We ran DD-RSH-CAM on Pt_Si in β-silicon nitride and found that its dNN(Pt–N) at q = +2 is 1.80 angstrom, its off-center distance of the Pt dopant, charge state +2 is 0.27 angstrom, its dNN(Pt–N) at q = +1 is 1.84 angstrom, its off-center distance of the Pt dopant, charge state +1 is 0.33 angstrom, its dNN(Pt–N) at q = 0 is 1.87 angstrom and its off-center distance of the Pt dopant, charge state 0 is 0.41 angstrom. We ran DD-RSH-CAM on interstitial Pt in wurtzite GaN (P63mc) and found that its dNN(Pt–N) at q = +4 is 2.05 angstrom, its dNN(Pt–N) at q = +2 is 1.79 angstrom, its dNN(Pt–N) at q = +1 is 1.89 angstrom and its dNN(Pt–N) at q = 0 is 1.97 angstrom. When Pt_B in h-boron nitride (P63/mmc) is calculated with r²SCAN+rVV10, the dNN(Pt–N) at q = +1 is 1.96 angstrom, the off-center distance of the Pt dopant, charge state +1 is 1.26 angstrom, the dNN(Pt–N) at q = 0 is 1.96 angstrom, the off-center distance of the Pt dopant, charge state 0 is 1.34 angstrom, the dNN(Pt–N) at q = -1 is 2.02 angstrom and the off-center distance of the Pt dopant, charge state -1 is 1.34 angstrom. When Pt_Al in ordered Ga0.125Al0.875N (Cm) (an ordered alloy, on the 2a site with 4 N neighbours at a mean 1.90 Å) is calculated with HSE06, the dNN(Pt–N) at q = -1 is 2.10 angstrom, the off-center distance of the Pt dopant, charge state -1 is 0.28 angstrom, the dNN(Pt–N) at q = -2 is 2.09 angstrom, the off-center distance of the Pt dopant, charge state -2 is 0.43 angstrom, the dNN(Pt–N) at q = -3 is 2.10 angstrom and the off-center distance of the Pt dopant, charge state -3 is 0.56 angstrom.